First-principles data

crystal	space group	case	functional	remark	result
MgNbPt2	P4/mmm, #123	neutral H_i, 32-site supercell	HSE06	-	density of electronic states g(E) within roughly 0.4 eV on either side of the Fermi level 0.303 states/eV per atom
(100) Sc5Sb4S surface	I4/mmm, #139	4.0 Å slab	PBEsol	-	surface energy 1.0 J m⁻²
Hf2Nb2CN3	P4/mmm, #123	neutral V_N (next to 4 Hf and 2 Nb), supercell size: 32 atoms, reference: pure elements	r²SCAN	doubtful	energy of formation 2.8 eV
K2CdGeSe4	I-42m	(001) surface, 16.9 Å film	PET-MAD-S 1.6 (machine-learned potential)	-	surface energy 0.7 J m⁻²
V5Mo2	-	film with its surfaces parallel to the (100) planes, slab thickness ca. 9 Å, Miller indices {332} in the underlying cubic lattice, Cr substitution at the outermost V positions	r²SCAN	-	work function 4.1 eV
(10-10) CaAg2In surface	P6_3/mmc, #194	4.1 Å slab	WC	doubtful	work function 2.9 eV
Cr8N	P42/mnm	(100) surface, 16.5 Å film	HSE12	-	work function 4.7 eV
AuInSb	F-43m	Bi substituting for Sb, 1 in 8	optPBE-vdW	-	density of electronic states g(E) within roughly 0.4 eV on either side of the Fermi level 0.558 states/eV per atom
(11-20) CsAcS2 surface	R3m, #160	8.8 Å slab	HISS+SOC	-	computed minimum vertical band gap 3.611 eV
(11-20) K4MgCdSn2 surface	P-6m2, #187	7.8 Å slab	PET-MAD-S 1.6 (machine-learned potential)	-	surface energy 0.3 J m⁻²
(101) Hf4InSn surface	P4/mcc, #124	6.5 Å slab	SevenNet-0 (machine-learned potential)	-	surface energy 1.2 J m⁻²
yttrium monoxide	R-3m, #166	-	HSEsol	-	computed ε(lowest unoccupied) − ε(highest occupied) 0.036 eV
FePb2C6N6	P-3, #147	two-dimensional structure, 1-layer slab	HSE06	-	E_vac − E_CBM 0.8 eV
(11-20) Ca4MgTe5 surface	R-3m, #166	4.4 Å slab	HSEsol	-	computed minimum vertical band gap 2.850 eV
Zn3V2O8	R-3m	-	r2SCAN+D3(BJ)-ATM	-	volume 11 Å^3/atom
Ga3AlN2As2	Cm	(010) surface, 7.1 Å film	r2SCAN+SOC	-	ionization potential (IP) 5.1 eV